Formula; Symmetry; Theory; Heat of formation [eV per atom]
TaTi3Ge2; I4mm, No. 107; PET-OMAD-S (machine-learned potential); -0.59